DFT results

In₂AuBaGe in I4mm; PBEsol; density of states within about 0.2 eV of the Fermi level: 0.338 states/eV per atom; shear modulus (Hill average): 25.06 GPa; Young's modulus (Hill average): 65.76 GPa; elastic constant C11: 76.65 GPa; elastic constant C12: 44.50 GPa; elastic constant C13: 48.56 GPa